DFT results

formula; system; theory; remark; result
clean (110)-oriented GaAs surface; "reaction H2Se(g) → SeH* + H* (dissociative adsorption; SeH goes to the Ga atom and H to the As atom) at two bonded surface atoms (bare Ga and bare As), surface supercell of 1.35 nm²"; r2SCAN+rVV10; -; "Bader charge of the reacting As atom at the transition state -0.61 e; Bader charge of the reacting Ga atom at the transition state 0.79 e; Bader charge of the reacting Se atom at the transition state -0.19 e; Bader charge of the reacting H atom at the transition state 0.04 e"
otherwise clean AlAs(110); reaction Cl* + H* → HCl(g) (recombinative desorption) at two bonded surface atoms (Al-Cl and As-H), simulation cell of area 1.36 nm²; r2SCAN+rVV10; charges from the smooth valence density; "Bader charge on the reacting As atom in the transition state -1.71 e; Bader charge on the reacting Al atom in the transition state 2.02 e; Bader charge on the reacting H atom in the transition state 0.25 e; Bader charge on the reacting Cl atom in the transition state -0.57 e"